DFT results

Hf3CN2 in Immm, dilute solid solution of rhodium; r2SCAN meta-GGA; rhodium heat of solution 1.79 eV; enthalpy of dissolution per Rh atom at saturation 2.30 eV; misfit volume of Rh 3.2 Å³
Nb5Si3 (pentaniobium trisilicide) in P6_3/mcm, dilute solid solution of rhodium; r2SCAN meta-GGA; rhodium heat of solution -0.22 eV; enthalpy of dissolution per Rh atom at saturation 0.95 eV; misfit volume of Rh 1.6 Å³
W8Cr in I4/mmm, dilute Rh solute; r2SCAN meta-GGA; rhodium heat of solution 0.55 eV; enthalpy of dissolution per Rh atom at saturation 0.95 eV; misfit volume of Rh 2.5 Å³